Simulation summary

r²SCAN on r²SCAN+rVV10 geometries gives an unsupported (001) nanosheet comprising 4 cationic layers of m-HfO₂ (P21/c) (before adsorption) (remark: not checked against measurements) a surface formation energy (mean of both faces) of 1.74 J/m2, a relative energy ΔE referenced to monoclinic P21/c bulk of 716.2 meV per cation and an absolute electrostatic potential energy difference between the vacuum regions on either side of the slab of 0.00 eV.

r²SCAN on r²SCAN+rVV10 geometries gives a freestanding ZrO₂ membrane with (100) faces and 6 cation layers, derived from the polar oIII polymorph (Pca2_1) (polarization along c, NH substituted for O on both surfaces, 2 per surface per 26 Å² cell) (remark: not checked against measurements) a surface formation energy (mean of both faces, relative to the crystal and free NH3 and H2O at 0 K) of 2.93 J/m2, an energy above the monoclinic bulk (space group P21/c), with NH₃ and H₂O referenced to the free molecules at 0 K of 835.3 meV per cation, an energy of the uncleaved crystal above the bulk monoclinic phase (space group P21/c) of 50.0 meV per cation and an energy per O-to-NH exchange on the clean film by reaction with NH₃ and loss of H₂O (products minus reactants) of 1.147 eV.

one-shot HSE06 on r²SCAN+rVV10 orbitals and geometries predicts that a freestanding Hf₀.₅Zr₀.₅O₂ membrane with (101) faces and 8 cation layers, derived from the polar oIII polymorph (Pca2_1) (P ∥ c, alternating Hf/Zr planes, 2 H₂O(ads) per face and 1 H⁺ moved (P+ face → P− face) per 37 Å²) (remark: not checked against measurements) has a surface formation energy (mean of both faces, relative to the crystal and free H2O at 0 K) of 0.23 J/m2, an energy above the monoclinic bulk (space group P21/c), with H₂O referenced to the free molecule at 0 K of 132.8 meV per cation, an energy of the uncleaved crystal above the bulk monoclinic phase (space group P21/c) of 66.1 meV per cation and a H₂O adsorption energy per cell relative to the bare film (negative = favorable) of -7.217 eV.